## CO adsorbed on IrSi(011) with Si termination (axes b < a < c), in-plane cell area 1.57 nm²
rev-vdW-DF2 results
remark: lies above a mixture of thinner and denser layers in rev-vdW-DF2
work function of the adsorbate-covered surface at 6.4 per nm²: 5.33 eV
layer-averaged Bader charge of the adsorbates at a surface density of 6.4 nm⁻²: -0.22 e
work function of the adsorbate-covered surface at 7.6 per nm²: 5.26 eV
layer-averaged Bader charge of the adsorbates at a surface density of 7.6 nm⁻²: -0.26 e

## an adlayer of CO on Rh(211), 1.07 nm² cell
rev-vdW-DF2 results
work function of the adsorbate-covered surface at 0.9 per nm²: 5.50 eV
layer-averaged Bader charge of the adsorbates at a surface density of 0.9 nm⁻²: -0.25 e
work function of the adsorbate-covered surface at 5.6 per nm²: 6.62 eV
layer-averaged Bader charge of the adsorbates at a surface density of 5.6 nm⁻²: -0.19 e
work function of the adsorbate-covered surface at 7.5 per nm²: 6.65 eV
layer-averaged Bader charge of the adsorbates at a surface density of 7.5 nm⁻²: -0.16 e

## Nb adatom on a free-standing graphene sheet with a C monovacancy edged by 3 N dopants, one on each rim site, adsorption geometry, 71-atom sheet under periodic boundary conditions
r²SCAN+rVV10 results
work function on the side with the atom: 4.29 eV

## Al-terminated RuAl(100) with an adlayer of CO, in-plane cell area 1.07 nm²
rev-vdW-DF2 results
remark: lies above a mixture of thinner and denser layers in rev-vdW-DF2
work function of the adsorbate-covered surface at 1.9 per nm²: 4.05 eV
layer-averaged Bader charge of the adsorbates at a surface density of 1.9 nm⁻²: -1.49 e

## TiSi2 (Fddd, no. 70), unsupported 1.07-nm-thick nanosheet with (001) faces, made, thickness of 5 atomic layers, top surface covered by an ordered layer of adsorbed fluorine at 5.1 atoms nm⁻², lattice parameters ordered a < b < c
RPBE on rescaled r²SCAN geometries results
remark: this method missed its lab check on elements' work functions
(Φ_top + Φ_bottom)/2: 4.62 eV

## Mo (Im-3m, no. 229), unsupported 0.67-nm-thick nanosheet with (110) faces, made, 3 monolayers
RPBE on rescaled r²SCAN geometries results
remark: this method missed its lab check on elements' work functions
Φ: 4.54 eV

## Ir (Fm-3m), free-standing 2.31 nm thick (100) film, 12 atomic layers
RPBE on rescaled r²SCAN geometries results
remark: this method missed its lab check on elements' work functions
Φ: 5.41 eV

## RhAl (Pm-3m, no. 221), unsupported 0.63-nm-thick nanosheet with (110) faces, made, 3-atomic-layer slab, ordered F adsorption on the top side at a coverage of 8 × 10¹⁴ atoms/cm²
PBEsol on rescaled r²SCAN geometries results
remark: this method missed its lab check on elements' work functions
(Φ_top + Φ_bottom)/2: 5.79 eV

## bare Pt(111) surface, full inhibitor layer of acetic acid (bound by AcOH → C2H3O2* + ½ H2), 1.67 nm² surface unit cell, packing density 7.2 molecules/nm²
r²SCAN+rVV10 results
workfunction: 3.22 eV

## layer of CH3 adsorbed on the silicon-terminated (10-11) face of hexagonal-phase MoSi2, in-plane cell area 1.07 nm²
rev-vdW-DF2 results
work function of the adsorbate-covered surface at 5.6 per nm²: 4.08 eV
layer-averaged Bader charge of the adsorbates at a surface density of 5.6 nm⁻²: -0.63 e

## pseudomorphic Ag on Ta(100), 2 monolayers
r²SCAN+rVV10 results
electron work function: 3.86 eV
d_min(first layer–Ta_sub): 2.89 Å
Bader partial charge per atom in the first layer: -0.44 e
surface-layer spin moment per atom, magnitude, from Hirshfeld analysis: 0.00 μB
Ed − EF of the surface layer: -4.41 eV

## Ru(0001), with a quarter layer of O in hcp hollows (2×2), surface area of 1.01 nm² per cell
r²SCAN+rVV10 results
electron work function: 5.29 eV

## Mo lattice-matched in-plane to an Ir(110) substrate, overlayer coverage Θ = 1 monolayer
r²SCAN+rVV10 results
electron work function: 4.07 eV
d_min(first layer–Ir_sub): 2.59 Å
Bader partial charge per atom in the first layer: 0.69 e
surface-layer spin moment per atom, magnitude, from Hirshfeld analysis: 0.00 μB
Ed − EF of the surface layer: -0.36 eV

## Os lattice-matched in-plane to an Mo(100) substrate, 2-monolayer film
r²SCAN+rVV10 results
remark: the slab's magnetism may be an artefact
electron work function: 4.70 eV
d_min(first layer–Mo_sub): 2.74 Å
Bader partial charge per atom in the first layer: -0.29 e
surface-layer spin moment per atom, magnitude, from Hirshfeld analysis: 0.01 μB
Ed − EF of the surface layer: -1.92 eV

## TiAl (P4/mmm, no. 123), unsupported 1.83-nm-thick nanosheet with (001) faces, made, 9 atomic layers thick, Al-terminated on both sides, indices refer to the four-atom unit cell
r2SCAN results
remark: this method missed its lab check on elements' work functions
Φ: 4.05 eV

## an adlayer of atomic C on Co/Si-terminated CoSi(100), 1.17 nm² cell
rev-vdW-DF2 results
remark: the surface itself rearranges; may be far too high, as forms that rebuild the surface were set aside
work function of the adsorbate-covered surface at 10.2 per nm²: 4.64 eV
layer-averaged Bader charge of the adsorbates at a surface density of 10.2 nm⁻²: -1.55 e